We ran PBEsol on a neutral aluminum-on-gallium antisite (AlGa) (site 2 of 3) in Al₃Ga₃P₅Sb (space group P3m1) (36 atoms per supercell, pure elements as reference) and found that its ΔEf is -0.03 eV. We ran r2SCAN+D3(BJ) on neutral hydrogen at an interstitial site (Hᵢ) in Zn₃Cd₃S₂Se₄ (space group Pm) (24 atoms per supercell, pure elements as reference) and found that its ΔEf is 2.35 eV. We ran PET-OMat-S (machine-learned potential) on a neutral aluminum monovacancy (VAl) (next to 10 Al and 2 Au) in Al₇Au (space group Fm3̄m) (in the gold-rich limit, using a cell of 64 atoms) and found that its ΔEf is 0.17 eV. We ran PBEsol on a neutral native antimony interstitial (Sbᵢ) in Al₃Ga₃As₄Sb₂ (space group P3m1) (48 atoms per supercell, pure elements as reference) (remark: doubtful) and found that its ΔEf is 3.29 eV. When a neutral phosphorus monovacancy (VP) (site 4 of 5) in ordered In₀.₂Ga₀.₂Al₀.₆P (space group Cm) (30 atoms per supercell, pure elements as reference) is calculated with r2SCAN+rVV10 (remark: doubtful: it includes the strain energy of another functional's geometry), the ΔEf is 4.65 eV. When a neutral calcium monovacancy (VCa) in InZnCa (space group Pnma) (24 atoms per supercell, pure elements as reference) is calculated with HSE06 (remark: doubtful: it includes the strain energy of another functional's geometry), the ΔEf is 2.29 eV. We ran HSE06 on a neutral selenium monovacancy (VSe) (next to 3 Cd and 1 Zn) in ordered Cd₀.₆Zn₀.₄Se₀.₈Te₀.₂ (space group Imm2) (30 atoms per supercell, pure elements as reference) (remark: doubtful: it includes the strain energy of another functional's geometry) and found that its ΔEf is 2.88 eV. We ran mBEEF on a neutral arsenic-on-sodium antisite (AsNa) in NaAsS₂ (space group Cc) (32 atoms per supercell, pure elements as reference) (remark: doubtful: it includes the strain energy of another functional's geometry) and found that its ΔEf is 3.88 eV. When a neutral copper monovacancy (VCu) in CuLaBaO₄ (space group I4mm) (35 atoms per supercell, pure elements as reference) is calculated with PBEsol, the ΔEf is 2.89 eV. We ran HSE06 on a neutral tellurium monovacancy (VTe) (site 2 of 5) in Zn₄Hg₂SeTe₅ (space group P3m1) (48 atoms per supercell, pure elements as reference) and found that its ΔEf is 1.88 eV. We ran r2SCAN on a neutral gallium monovacancy (VGa) (site 2 of 3) in Al₃Ga₃PAs₅ (space group P1) (24 atoms per supercell, pure elements as reference) (remark: doubtful) and found that its ΔEf is 3.70 eV. We ran PBEsol on a neutral rhodium-on-lanthanum antisite (RhLa) in Rh₂LaCa (space group P4/mmm) (32 atoms per supercell, pure elements as reference) and found that its ΔEf is 2.78 eV. We ran LDA on a neutral potassium monovacancy (VK) in AlKRbF₅ (space group Pmmm) (32 atoms per supercell, pure elements as reference) (remark: doubtful: it includes the strain energy of another functional's geometry) and found that its ΔEf is 7.32 eV. When a neutral platinum monovacancy (VPt) (site 1 of 4) in Al₉CuNiPt₄ (space group Cm) (45 atoms per supercell, pure elements as reference) is calculated with r2SCAN (remark: doubtful), the ΔEf is 2.63 eV. When a neutral manganese-on-palladium antisite (MnPd) (next to 2 Fe, 2 Mn, 6 Ni and 2 Pd) in Ni₆Pd₃FeMn₂ (space group Amm2) (24 atoms per supercell, pure elements as reference) is calculated with HSE06 (remark: doubtful: it includes the strain energy of another functional's geometry), the ΔEf is 0.49 eV. When a neutral N interstitial in TaFePt14 (space group P4/mmm) (32-atom cell, from the pure elements) is calculated with r2SCAN+rVV10 (remark: doubtful: it includes the strain energy of another functional's geometry), the ΔEf is 2.44 eV. When a neutral yttrium-on-tellurium antisite (YTe) in YAsTe (space group P4/nmm) (48 atoms per supercell, pure elements as reference) is calculated with HSE06 (remark: doubtful: it includes the strain energy of another functional's geometry), the ΔEf is 0.33 eV. We ran PBEsol on a neutral C interstitial in YSc3C2S2 (space group P3m1) (32-atom cell, from the pure elements) and found that its ΔEf is 1.29 eV. We ran LDA on a neutral aluminum monovacancy (VAl) (site 5 of 5) in Al₅Ga₂P₄As₃ (space group P1) (28 atoms per supercell, pure elements as reference) (remark: doubtful: it includes the strain energy of another functional's geometry) and found that its ΔEf is 5.09 eV. When a neutral copper monovacancy (VCu) in BiCu₆O₈ (space group Fm3̄m) (30 atoms per supercell, pure elements as reference) is calculated with SevenNet-0 (machine-learned potential), the ΔEf is 1.33 eV. When a neutral Zn vacancy (site 3 of 3) in ScZr4Zn5 (space group P4/mmm) (40-atom cell, from the pure elements) is calculated with r2SCAN, the ΔEf is 1.91 eV. When a neutral chromium-on-titanium antisite (CrTi) in Cr₂Ti₂CN₃ (space group R3̄m) (32 atoms per supercell, pure elements as reference) is calculated with PET-OMat-S (machine-learned potential), the ΔEf is 2.57 eV. We ran PBEsol on a neutral native carbon interstitial (Cᵢ) in TiNb₂Ta₃C₆ (space group P1) (24 atoms per supercell, pure elements as reference) (remark: doubtful: it relaxed to a cell whose proportions differ from the given one's by over 8%) and found that its ΔEf is 4.98 eV. When a neutral niobium-on-tantalum antisite (NbTa) in NbTa₆ (space group R3̄) (in the tantalum-rich limit, using a cell of 35 atoms) is calculated with MS1 (remark: doubtful: it includes the strain energy of another functional's geometry), the ΔEf is -0.10 eV.